Calculated properties

At the LAK on r2SCAN geometries level, a Zn atom (bonded to 5 O; 3.84 Å from the defect) at an O vacancy holding one H (charge -1; as H on metal; the missing O was bonded to 2 In and 2 Zn; nearest metals Zn at 1.7 Å, Zn at 1.9 Å, In at 2.7 Å, In at 2.7 Å and Ga at 3.2 Å) in amorphous InGaZnO$_{4}$ quenched at 270 K/ps (remark: such values missed their lab check; a learned potential made the glass; metals trap two of the electrons, and in HSE06 such forms are almost never as stable as charge +1; includes a lasting rearrangement of the glass) shows a ⁶⁷Zn quadrupolar coupling constant C_Q of 19.2 MHz.